Q: What does DFT (LDA) give for the (100) surface of Ba2PbF6 (Immm) (6.4 Å film)?
A: The E_vac − E_CBM is 0.9 eV.

Task: estimate the HISS result for a (010)-oriented surface of orthorhombic YWN₃ (No. 26) (d_slab = 11.8 Å).
Answer: theoretical bandgap 2.7 eV

Q: What does hybrid DFT (HSE06) give for a (100)-oriented surface of tetragonal BaMnFeP₂ (No. 119) (d_slab = 3.8 Å)?
A: The theoretical bandgap is 0.0 eV.

Task: estimate the DFT (PBEsol) result for a (100)-oriented film of HfZrCoAs (ca. 10 Å thick, in the ordered crystal's own setting, outermost As sites occupied by Sb).
Answer: theoretical bandgap 0.0 eV

Task: estimate the r²SCAN+D3(BJ) result for a nanosheet of triclinic VTeSe₄ (No. 2) (1 ML).
Answer: cleavage energy Ecl 0.4 J m-2

Task: estimate the HISS result for the (101) surface of α-cristobalite GeO2 (P41212) (8.2 Å film).
Answer: theoretical lowest direct band-gap energy E_dir 6.328 eV
In experiments on bulk GeO2 (rutile, P42/mnm), the band gap is 4.68 eV.

Task: estimate the DFT (r2SCAN) result for a (100)-oriented surface of orthorhombic ruthenium diboride (d_slab = 4.3 Å).
Answer: electron work function 4.9 eV

Q: What does HSEsol give for a neutral S vacancy (site 4 of 4) in TaMoS4 (P1) (36-atom cell)?
A: The DOS near EF (about ±0.4 eV) is 0.255 states/eV per atom.

Task: estimate the DFT (LDA) result for a (100)-oriented film of ScHfSn (thickness ≈ 8 Å, indexed as {110} in the underlying tetragonal cell).
Answer: electron work function 4.0 eV

Task: estimate the DFT (PBEsol) result for a (110)-oriented surface of tetragonal Sc₅Zn₄Al (No. 123) (d_slab = 9.3 Å).
Answer: theoretical bandgap 0.0 eV

Q: What does hybrid DFT (HSE06) give for Ge substituting for In in LaZnIn (P63mc) (1 in 8) (remark: doubtful: it includes the strain energy of another functional's geometry)?
A: The substitutional energy is -0.2 eV.

Task: estimate the DFT (PBEsol) result for tetragonal SrCuNiP₂ (No. 119).
Answer: cell volume per atom 15 Å³ per atom

Q: What does r²SCAN+rVV10 give for Co_{Cu} in hexagonal La₅CuBi₃ (No. 193) (1 in every 4 substituted) (remark: doubtful: the cells may be in different spin or electronic states, so their differences needn't come from the stated change)?
A: The DOS near EF (about ±0.4 eV) is 0.785 states/eV per atom, the spin polarisation near the Fermi level is -1.33 % and the net μ_spin per cell is 7.057 μ_B.

Q: What does vdW-DF2 give for orthorhombic ZrClBr₂ (No. 63) (remark: doubtful: the cell's symmetry or starting geometry may have kept it from a lower structure)?
A: The theoretical bandgap is 0.0 eV.

Q: What does DFT (LDA) give for Cl_{S} in orthorhombic cobalt sulfarsenide (CoAsS) (No. 31) (1 in every 8 substituted)?
A: The DOS near EF (about ±0.4 eV) is 0.329 states/eV per atom.

Task: estimate the DFT (r2SCAN) result for a neutral As vacancy (site 3 of 3) in Ca2Pt3CuAs4 (P-4m2) (30-atom cell).
Answer: DOS near EF (about ±0.4 eV) 0.410 states/eV per atom

Task: estimate the HISS result for a (100)-oriented surface of tetragonal Na₂MgSnSe₄ (No. 82) (d_slab = 10.3 Å).
Answer: theoretical bandgap 3.0 eV

Task: estimate the hybrid DFT (HSE06) result for Y4C5 (Pbam) (remark: doubtful: the cell's symmetry or starting geometry may have kept it from a lower structure).
Answer: DOS near EF (about ±0.4 eV) 0.281 states/eV per atom

Q: What does hybrid DFT (HSE06) give for a (001)-oriented surface of monoclinic La₄RhIn (No. 15) (d_slab = 8.4 Å)?
A: The theoretical bandgap is 0.0 eV.

Task: estimate the hybrid DFT (HSE06) result for perovskite strontium hafnium sulfide.
Answer: theoretical bandgap 2.3 eV

Task: estimate the hybrid DFT (HSE06) result for hexagonal InAl₂P₂As (No. 186).
Answer: theoretical largest gap near EF 1.569 eV and theoretical energy gap between occupied and unoccupied states 1.569 eV

Q: What does DFT (LDA) give for a (010)-oriented surface of orthorhombic TiNi₂CuAl₂ (No. 38) (d_slab = 4.2 Å)?
A: The electron work function is 4.7 eV.

Task: estimate the hybrid DFT (HSE06) result for a (010)-oriented surface of monoclinic ordered Sc₀.₇₅Ga₀.₂₅N (No. 12) (d_slab = 7.8 Å).
Answer: theoretical bandgap 1.8 eV

Task: estimate the PBEsol+SOC result for tetragonal Pt₈Ni (No. 139).
Answer: DOS near EF (about ±0.2 eV) 1.605 states/eV per atom, highest spin magnetic moment among all atomic sites 0.634 μ_B and largest single-atom μ_orb (magnitude) 0.029 μ_B